{"compound": "Al5Ni2La4", "space_group": "P2/m, no. 10", "method": "r2SCAN", "real part of the relative permittivity at 633 nm": -4.9, "imaginary dielectric function ε_2(633 nm)": 18}
{"compound": "IrCo2Fe", "space_group": "P4/mmm, no. 123", "method": "r2SCAN", "real part of the relative permittivity at 633 nm": -9.7, "imaginary dielectric function ε_2(633 nm)": 29}